BaSrSbVO6 [F-43m] by r2SCAN meta-GGA => net magnetic moment μ 0.20 Bohr magnetons per atom